Calculated properties

At the r2SCAN meta-GGA level, w-Al0.67Sc0.33N:La with La at 2.08% of cation sites (σ = 0, single SQS configuration, Al31Sc16LaN48) (remark: not checked against measurements) shows an a-axis length of 3.281 angstrom and a unit-cell dimension along the c axis of 5.032 angstrom.
At the PBEsol on r2SCAN+rVV10 geometries level, a shorted capacitor of wurtzite AlN (0001) between C-ended TaC(111) electrodes (8 cation planes thick, rock-salt TaC strained to fit the film, abrupt single-domain model) (remark: the same calculation in HSE06 missed its lab check) shows an electron Schottky barrier height with polarization pointing away from the interface of 1.26 eV, an electron barrier height for polarization directed toward the interface of 2.83 eV, a hole barrier height for polarization directed away from the interface of 3.00 eV and a hole injection barrier at the electrode to which the polarization points of 1.44 eV.
At the HSE06 on r2SCAN geometries level, a Zn atom (bonded to 5 O; 3.02 Å from the defect) at an O vacancy holding one H (charge -1; as H on metal; the missing O was bonded to 1 In, 2 Ga and 1 Zn; nearest metals Ga at 1.7 Å, Ga at 1.7 Å, Zn at 1.9 Å, In at 2.6 Å and Ga at 3.2 Å) in amorphous In-Ga-Zn oxide (In:Ga:Zn = 1:3:6) (remark: such values missed their lab check; a learned potential made the glass; metals trap two of the electrons, and in HSE06 such forms are almost never as stable as charge +1) shows a ⁶⁷Zn NQCC (C_Q) of 23.8 MHz.
According to LC-ωPBE-D3(BJ)/SMD//B3LYP-D4, HF2⁻ attack on a GeF3-SnH3 cluster representing GeSn with Ge–Sn bond rupture in aqueous medium (3 additional explicit H₂O, etchant at 1 mol L⁻¹, associative reaction path) (remark: this method missed its lab check) has a Gibbs free energy change ΔG from the free reactants to the 3rd intermediate (bond broken, central atom bearing a new group) at 25 °C of 125.5 kJ/mol, a Gibbs free energy of the fourth transition state (H transfer) relative to the separated reactants at 25 °C of 124.2 kJ/mol and a ΔG of the product complex vs. separated reactants (25 °C) of -23.3 kJ/mol.
According to r2SCAN+rVV10, the reaction Si-O + H2 → Si-H + H-O of one molecule with one Si-O bond in amorphous SiOCN with 11% H (modelled as Si40O40N18C10H14) (at one 1.63 Å bond picked as typical, with the attacked Si bonded to 3 O and 1 C, and the leaving O to 2 Si at an angle of 160° to the bond) (remark: the glass is a bond-switching model) has a ZPE correction to the energy of the reactant complex (relative to the isolated molecule and pristine glass) of 0.11 eV, a zero-point correction to E_TS, with the free gas and the empty glass as reference of 0.19 eV and a ZPE correction to the reaction energy (from the gas-phase molecule and pristine glass) of 0.26 eV.
At the HSE06 on r2SCAN geometries level, an O atom (bonded to 2 In and 2 Zn; 3.82 Å from the defect) at interstitial H (charge +1; as a hydroxyl; nearest metals Zn at 2.4 Å, In at 2.5 Å, Zn at 2.5 Å, In at 2.6 Å and In at 2.6 Å) in a-In–Ga–Zn–O with cation ratio In:Ga:Zn = 4:2:3 (remark: such values missed their lab check; a learned potential made the glass) shows a ¹⁷O QCC (C_Q) of 2.42 MHz.
At the TASK on r2SCAN geometries level, cubic SiC (3C, F-43m) with 3.12% of the silicon atoms replaced by boron (1.5×10²¹ cm⁻³) (periodic charge-neutral doping, pristine r2SCAN lattice constants, SOC not included) (remark: not checked against measurements) shows a free-hole density normalized to the dopant density (p/N_dop) of 1.
According to r2SCAN with semicore states, an O atom (bonded to 1 Ga and 2 Zn at 1.84 to 1.95 Å) in low-density amorphous InGaZnO4 (5.24 g/cm³) (melt-quench model no. 7, without defects) (remark: such values missed their lab check; a learned potential made the glass) has a ¹⁷O QCC (C_Q) of 5.50 MHz.
According to transition-state theory on optB88-vdW//r2SCAN+rVV10, the reaction Si-H* + MoCl5 → Si-Cl* + MoHCl4 on Si(100)-(2×1) with two H per dimer, one on each dimer atom (supercell area 1.18 nm², p_gas = 10 Pa) (remark: r2SCAN+rVV10 missed its lab check on sticking probabilities) has an E_a(from adsorbed state, 250 °C) in the Arrhenius rate law of 0.69 eV, a common logarithm of the forward reaction rate coefficient (per second, from the adsorbed state) at 250 °C of 5.4, a decadic logarithm of the reverse reaction rate constant, k in s⁻¹, at 250 °C of 8.2 and a log10 of the reaction probability at 250 °C of -3.5.
According to DD-r2SCAN, a complex of interstitial H and interstitial H in baddeleyite-type hafnium(IV) oxide (lowest-energy configuration for each charge state) (remark: the pair may not be bound; not checked against measurements) has a relaxation volume in charge state +2 with the Fermi level at the valence band maximum of -0.4 Å3, an Ω_rel for q = +2 with E_F at the conduction-band minimum of 2.1 Å3, a sensitivity of the defect formation energy to biaxial tensile strain in the (001) plane, charge state +2, electron chemical potential at the VBM of -77 meV/% and a formation energy change per unit tensile strain under [100] uniaxial stress, q = +2, E_F at the valence band maximum of 60 meV/%.
According to r2SCAN+rVV10, polar orthorhombic (Pca21) Hf0.5Zr0.5O2 with N on 6.25% of the anion sites and compensating vacancies on 3.12% of the O sites (stress-free, one quasi-random Hf16Zr16O58N4 cell, single domain, axis 1 the long one and 3 along the polarization as counted from fluorite) (remark: not checked against measurements) has a stiffness coefficient C11 of 360 GPa, a stiffness coefficient C22 of 426 GPa, a stiffness coefficient C33 of 420 GPa, a stiffness coefficient C23 of 143 GPa, a stiffness coefficient C13 of 109 GPa and a stiffness coefficient C12 of 146 GPa.
At the ωB97M-V//ωB97X-D3(BJ) level, gaseous Fe(CO)3(NMe3)⁻ (anion of: tricarbonyl(trimethylamine)iron) (remark: spin-contaminated) shows a ground-state 2S + 1 value of 2.